At the DFT-r2SCAN level, the TiAl$_{5}$(010) surface (C2/m) (d$_{slab}$ = 4.3 Å) shows a surface energy of 0.98 J/m2.
According to r²SCAN+SOC, the Zr$_{2}$GaN(11$\bar{2}$0) surface (R3m) (d$_{slab}$ = 9.7 Å) has a density of states within about 0.2 eV of the Fermi level of 0.579 states/eV per atom.
At the DFT-PBEsol level, BaAg2SiSTe3 (P1) shows a bulk modulus of 29 GPa.
According to DFT-HSE06, P substituting for Se (site 1 of 2) in ε-InSe (P-6m2) (1 in 16) (remark: doubtful) has a net spin moment of the cell of 0.500 μB and a largest spin moment on one atom of 0.117 μB.
At the DFT-HSE06 level, Mg$_{2}$ZnHgSe$_{4}$ (Cm) shows a volume of 26.2 Å³/atom.
At the DFT-HSE06 level, Tl5BiTe4 (C2/m) shows a lattice constant a of 20.43 Å, a lattice constant b of 4.601 Å, a lattice constant c of 8.214 Å, a density of 7.807 g/cm³, a mean distance to the nearest neighbour of 3.203 Å and a β of the conventional cell of 106.3 °.
At the DFT-PBEsol level, a neutral chromium antisite on the zirconium site in Zr$_{2}$Ti$_{3}$CrN$_{6}$ (C2/m) (24-atom supercell) shows a density of states within about 0.4 eV of the Fermi level of 0.450 states/eV per atom, a spin polarisation near the Fermi level of -2.11 %, a net spin moment of the cell of 4.927 μB and a largest spin moment on one atom of 1.876 μB.
According to OFR2, a neutral carbon-site vacancy (site 1 of 5) in TiMo$_{2}$Si$_{2}$C$_{5}$ (P3m1) (40-atom supercell) has a density of states within about 0.4 eV of the Fermi level of 0.507 states/eV per atom.
At the DFT-r2SCAN level, the BaSn$_{2}$Te$_{3}$(110) surface (Pmc2$_{1}$) (d$_{slab}$ = 12.3 Å) shows an electron affinity of 4.08 eV.
At the DFT-PBEsol level, Ge substituting for Ga (4-fold site) in SrFeGa4 (Pmma) (1 in 16) (remark: doubtful: a label or description may not fit the structure that was computed) shows a net spin moment of the cell of 1.239 μB.
According to PET-OMAD-S (machine-learned potential), Mg$_{2}$ZnSi (Amm2) (remark: without LO-TO splitting) has a highest zone-center phonon of 319 cm-1.
According to DFT (LDA), a gallium atom occupying a beryllium lattice site in orthorhombic BeSiN$_{2}$ (substituted fraction x = 1/8) (remark: doubtful: the moment doesn't fit the electron count, so bands are partly filled on this k-mesh) has a net spin moment of the cell of 0.869 μB and a largest spin moment on one atom of 0.097 μB.
At the DFT-r2SCAN level, Pb substituting for Mn (4-fold site) in YMn7O12 (Im-3) (1 in 14) (remark: not the ground state; doubtful) shows a net spin moment of the cell of 51 μB.
At the DFT-HSE06 level, a cobalt atom occupying a titanium lattice site in Ti$_{2}$InN (P6$_{3}$/mmc) (substituted fraction x = 1/16) (remark: doubtful: it includes the strain energy of another functional's geometry) shows a substitution energy of 1.96 eV.
At the r²SCAN0 level, ferroelectric LiNbO$_{3}$ shows a theoretical widest gap near the Fermi level of 6.115 eV and a theoretical gap between filled and empty levels of 6.115 eV. Experimentally, it has an optical gap of 3.8 eV (optical absorption).
According to DFT-PBEsol, Ge$_{3}$Si$_{2}$C (P3m1) has a volume of 17.9 Å³/atom.
According to DFT-PBEsol, PtNi$_{2}$Cu$_{5}$ (I4/mmm) has a theoretical band gap of 0.00 eV.
According to DFT-r2SCAN, a mercury atom occupying an indium lattice site in hexagonal InGaO$_{3}$ (substituted fraction x = 1/8) has a net spin moment of the cell of 1 μB and a largest spin moment on one atom of 0.197 μB.
At the DFT-PBEsol level, a (001)-oriented slab of TiCoGa$_{2}$ (film thickness ~9 Å, plane indexed on the ordered lattice, In replacing the outermost Ga atoms) shows a mean distance to the nearest neighbour of 2.477 Å, a height between the outermost atoms of 8.982 Å and a distance from a replaced site to the nearest atom of the rest of the film of 2.665 Å.
According to DFT-PBEsol, a (010) film of CaMgO2 (about 9 Å thick, with Cd for the outermost Mg) has an electron affinity of 1.84 eV.
At the DFT-PBEsol level, the CoPtCu$_{2}$(100) surface (I$\bar{4}$m2) (d$_{slab}$ = 3.7 Å) shows a work function of 4.94 eV.
At the DFT-r2SCAN level, FrLiZnPo$_{2}$ (I$\bar{4}$m2) shows an electron effective mass of 0.11 m_e.
According to DFT-r2SCAN, a neutral native silver interstitial in PdAuAg$_{6}$ (P$\bar{6}$m2) (24-atom supercell) has a density of states within about 0.4 eV of the Fermi level of 0.260 states/eV per atom.
According to DFT (LDA), a neutral Ga-on-In antisite (next to 1 Ga, 2 Se and 1 Te) in a sheet of In2Ga4Te5Se (36-atom cell, from the pure elements) (remark: doubtful: it includes the strain energy of another functional's geometry) has a formation energy of -0.07 eV.